Calculated properties

crystal; system; theory; remark; result
a-HfO2-coated a-Al2O3; "O vacancy (charge 0; 5.1 Å into the amorphous Al2O3 from the interface; nearest its centre are Al at 1.5 Å, Al at 1.8 Å and Al at 2.0 Å) in a stack"; PBEsol on HSE06 geometries; "atoms' shifts narrowly missed their lab check; one small model of the interface"; "defect-induced initial-state O 1s CLS of a single atom at 3.4 Å from the centre of the defect 0.00 eV; defect-induced initial-state Al 2p CLS of a single atom at 3.4 Å from the centre of the defect -0.17 eV; defect-induced initial-state O 1s CLS of a single atom at 3.6 Å from the centre of the defect -0.05 eV"
m-phase HfO2(001) contacted on both sides by Ti3AlC(001); "La on Ti's site (0.5 Å outside the electrode's outer plane; nearest its centre are La at 0.0 Å, O at 2.4 Å and C at 2.6 Å) in a stack"; PBEsol on r²SCAN geometries; "atoms' shifts narrowly missed their lab check; one small model of the interface; atoms move off their sites; the stack's own moments are left out"; "defect-induced initial-state O 1s CLS of a single atom at 2.4 Å from the centre of the defect -0.32 eV; defect-induced initial-state C 1s CLS of a single atom at 2.6 Å from the centre of the defect -0.11 eV; defect-induced initial-state Al 2p CLS of a single atom at 2.9 Å from the centre of the defect -0.05 eV; defect-induced initial-state O 1s CLS of a single atom at 2.9 Å from the centre of the defect -0.10 eV; defect-induced ΔEB(Al 2p) (initial state, one atom 3.0 Å from the defect center, lower of 2 distinct values there) -0.18 eV; defect-induced chemical shift of the aluminum 2p binding energy (initial state, one atom, higher-valued of 2 environments at 3.0 Å from the defect centre) 0.02 eV"
SiO2/Si3N4 stack; "interstitial O (charge -2; 0.8 Å into the amorphous SiO2 from the interface; nearest its centre are O at 0.0 Å, Si at 1.6 Å and Si at 1.7 Å) in a stack"; PBEsol on HSE06 geometries; "atoms' shifts narrowly missed their lab check; one small model of the interface; atoms move off their sites"; "defect-induced ΔEB(O 1s) (initial state, one atom 2.7 Å from the defect center, lower of 2 distinct values there) -1.86 eV; defect-induced chemical shift of the oxygen 1s binding energy (initial state, one atom, higher-valued of 2 environments at 2.7 Å from the defect centre) -1.16 eV; defect-induced initial-state O 1s CLS of a single atom at 3.1 Å from the centre of the defect -0.81 eV; defect-induced initial-state Si 2p CLS of a single atom at 3.1 Å from the centre of the defect -1.52 eV; defect-induced initial-state N 1s CLS of a single atom at 3.2 Å from the centre of the defect -2.89 eV; defect-induced initial-state Si 2p CLS of a single atom at 3.2 Å from the centre of the defect -1.06 eV"
W(110)/a-Al2O3/W(110) (+6.2 O/nm²); "F on O's site (1.8 Å into the amorphous Al2O3 from the electrode's outer plane; nearest its centre are F at 0.0 Å, Al at 1.8 Å and W at 2.1 Å) in a stack"; PBEsol on r²SCAN geometries; "atoms' shifts narrowly missed their lab check; one small model of the interface; the stack has a lower, rebuilt form; includes a wider rearrangement of the stack; atoms move off their sites"; "defect-induced initial-state O 1s CLS of a single atom at 3.3 Å from the centre of the defect -0.05 eV; defect-induced initial-state Al 2p CLS of a single atom at 3.3 Å from the centre of the defect 0.26 eV; defect-induced ΔEB(W 4f) (initial state, one atom 3.5 Å from the defect center, lower of 2 distinct values there) 0.09 eV; defect-induced chemical shift of the tungsten 4f binding energy (initial state, one atom, higher-valued of 2 environments at 3.5 Å from the defect centre) 0.17 eV"
heterostructure of Al2O3 on 4H-SiC with (0001) substrate orientation; "O vacancy (charge 0; 5.3 Å into the amorphous Al2O3 from the interface at the C face (000-1) of 4H-SiC; nearest its centre are Al at 1.3 Å, Al at 1.9 Å and O at 2.3 Å) in a stack"; PBEsol on HSE06 geometries; "atoms' shifts narrowly missed their lab check; one small model of the interface"; "defect-induced O 1s XPS binding energy shift in the initial-state approximation for an atom located 2.7 Å from the center of the defect, ranked 2nd of the 3 types there in descending order of value -0.16 eV; initial-state contribution to the defect-induced O 1s binding-energy shift ΔEB of an individual atom 2.7 Å from the defect center (algebraically largest of 3 distinct shifts at that distance) -0.09 eV; defect-induced initial-state O 1s CLS of a single atom at 2.9 Å from the centre of the defect -0.39 eV; defect-induced initial-state Al 2p CLS of a single atom at 2.9 Å from the centre of the defect 0.23 eV; defect-induced O 1s core-level binding energy shift (initial-state approximation, single atom at 3.1 Å from the defect centre, 3rd highest in value of 3 groups there) -0.64 eV; defect-induced O 1s XPS binding energy shift in the initial-state approximation for an atom located 3.1 Å from the center of the defect, ranked 2nd of the 3 types there in descending order of value -0.14 eV"
a-Al2O3-coated a-InGa3Zn2O8; "Sn on Ga's site with added H (charge 0; 1.1 Å into the amorphous InGa3Zn2O8 from the interface; nearest its centre are O at 1.1 Å, H at 1.9 Å and Sn at 1.9 Å) in a stack"; PBEsol on HSE06 geometries; "atoms' shifts narrowly missed their lab check; one small model of the interface"; "defect-induced initial-state O 1s CLS of a single atom at 1.1 Å from the centre of the defect 0.31 eV; defect-induced initial-state Zn 2p CLS of a single atom at 2.0 Å from the centre of the defect 0.22 eV; defect-induced initial-state O 1s CLS of a single atom at 2.4 Å from the centre of the defect -0.14 eV; defect-induced initial-state O 1s CLS of a single atom at 2.5 Å from the centre of the defect 0.03 eV; defect-induced initial-state Ga 2p CLS of a single atom at 2.5 Å from the centre of the defect -0.13 eV; defect-induced ΔEB(O 1s) (initial state, one atom 2.7 Å from the defect center, lower of 2 distinct values there) -0.02 eV"
SiO2 on strain-free, (001)-oriented Si0.25Ge0.75; "Ge dangling bond (backed by two Ge and one Si) (charge 0; spin moment 1 μB; 0.5 Å into the Si0.25Ge0.75 from the interface; nearest its centre are Ge at 0.0 Å, Si at 2.5 Å and Ge at 2.5 Å) in a stack"; PBEsol on HSE06 geometries; "atoms' shifts narrowly missed their lab check; one small model of the interface; the alloy is an ordered stand-in"; "defect-induced initial-state O 1s CLS of a single atom at 4.1 Å from the centre of the defect -0.01 eV; defect-induced initial-state Si 2p CLS of a single atom at 4.2 Å from the centre of the defect 0.00 eV; defect-induced initial-state Si 2p CLS of a single atom at 4.3 Å from the centre of the defect -0.01 eV"
W(001)/Hf0.5Zr0.5O2/W(001) heterostructure with Hf0.5Zr0.5O2 in the orthorhombic phase; "O vacancy (4.1 Å into the orthorhombic Hf0.5Zr0.5O2 from the electrode's outer plane that the polarization points towards; nearest its centre are Zr at 2.0 Å, Zr at 2.0 Å and Hf at 2.2 Å) in a stack"; PBEsol on r²SCAN geometries; "atoms' shifts narrowly missed their lab check; one small model of the interface"; "defect-induced initial-state O 1s CLS of a single atom at 3.6 Å from the centre of the defect 0.02 eV; defect-induced initial-state O 1s CLS of a single atom at 3.7 Å from the centre of the defect -0.01 eV; defect-induced initial-state Hf 4f CLS of a single atom at 3.7 Å from the centre of the defect -0.02 eV"